Within HSE06, monoclinic (P21/c) Hf0.5Zr0.5O2 with Al on 6.25% of the cation sites, Y on 6.25% of the cation sites and compensating vacancies on 3.12% of the O sites (stress-free, one quasi-random Hf14Zr14Al2Y2O62 cell) (remark: not checked against measurements) is found to have a shortest axis of the pseudocubic unit cell of 5.165 Å, a pseudocubic lattice parameter bpc, with apc ≤ bpc ≤ cpc of 5.171 Å and a pseudocubic long-axis length of 5.309 Å.
Within PBEsol, the tetragonal polymorph of HfO2 (P42/nmc) with 3.12% of its cation sites taken by Y and 3.12% by Nb (cell and ions relaxed to zero stress, single Hf30YNbO64 SQS cell) (remark: not checked against measurements) is found to have a shortest axis of the pseudocubic unit cell of 5.050 Å, a pseudocubic lattice parameter bpc, with apc ≤ bpc ≤ cpc of 5.055 Å and a pseudocubic long-axis length of 5.174 Å.
Within LDA, non-polar orthorhombic (Pbcn) HfO2 with uncompensated vacancies on 1.56% of the O sites (clamped to the polar phase's (001) plane at -2% biaxial strain, in its own lowest orientation, Hf32O63 cell) (remark: not checked against measurements) is found to have a shortest axis of the pseudocubic unit cell of 4.877 Å, a pseudocubic lattice parameter bpc, with apc ≤ bpc ≤ cpc of 5.078 Å and a pseudocubic long-axis length of 5.646 Å.
monoclinic P21/c Hf0.5Zr0.5O2 doped with 6.25% Ge on the cation sites (in-plane cell vectors of the polar phase's (001) plane scaled by +2% biaxial strain, own orientation of lowest energy, one special quasi-random Hf15Zr15Ge2O64 cell) was studied in LDA (remark: not checked against measurements), where its shortest axis of the pseudocubic unit cell equals 5.057 Å, its pseudocubic lattice parameter bpc, with apc ≤ bpc ≤ cpc equals 5.076 Å and its pseudocubic long-axis length equals 5.318 Å.
monoclinic P21/c HfO2 with 6.25% cation-site Gd doping and 1.56% of O sites vacant for charge compensation (cell and ions relaxed to zero stress, single Hf30Gd2O63 SQS cell) was studied in r2SCAN+rVV10 (remark: not checked against measurements), where its shortest axis of the pseudocubic unit cell equals 5.135 Å, its pseudocubic lattice parameter bpc, with apc ≤ bpc ≤ cpc equals 5.192 Å and its pseudocubic long-axis length equals 5.298 Å.
monoclinic (P21/c) HfO2 with In on 6.25% of the cation sites and compensating vacancies on 1.56% of the O sites (clamped to the polar phase's (001) plane at +2% biaxial strain, in its own lowest orientation, one quasi-random Hf30In2O63 cell) was studied in r2SCAN (remark: not checked against measurements), where its shortest axis of the pseudocubic unit cell equals 5.135 Å, its pseudocubic lattice parameter bpc, with apc ≤ bpc ≤ cpc equals 5.140 Å and its pseudocubic long-axis length equals 5.353 Å.
Within r2SCAN, non-polar orthorhombic Hf0.5Zr0.5O2 (space group Pbcn) doped with 6.25 cat.% Sc and charge-balanced by oxygen vacancies on 1.56% of oxygen sites (in-plane cell vectors of the polar phase's (001) plane scaled by -3% biaxial strain, own orientation of lowest energy, one special quasi-random Hf15Zr15Sc2O63 cell) (remark: not checked against measurements) is found to have a shortest axis of the pseudocubic unit cell of 4.899 Å, a pseudocubic lattice parameter bpc, with apc ≤ bpc ≤ cpc of 5.099 Å and a pseudocubic long-axis length of 5.811 Å.
tetragonal (P42/nmc) Hf0.5Zr0.5O2 with Ba on 3.12% of the cation sites and compensating vacancies on 1.56% of the O sites (clamped to the polar phase's (001) plane at -2% biaxial strain, in its own lowest orientation, one quasi-random Zr16Hf15BaO63 cell) was studied in LDA (remark: not checked against measurements; the tetragonal cell is distorted, and is tetragonal only on average), where its shortest axis of the pseudocubic unit cell equals 4.899 Å, its pseudocubic lattice parameter bpc, with apc ≤ bpc ≤ cpc equals 5.113 Å and its pseudocubic long-axis length equals 5.129 Å.